DFT results

crystal; symmetry; system; theory; result
Zn2GaAl; Pmma; -; PBEsol; DOS within ~0.2 eV of E_F 0.297 states/eV per atom
In3Ga4SbAs6; R3m; -1% isotropic strain within the (0001) plane; PET-OMAD-S (machine-learned potential); V/N 25.5 Å3/atom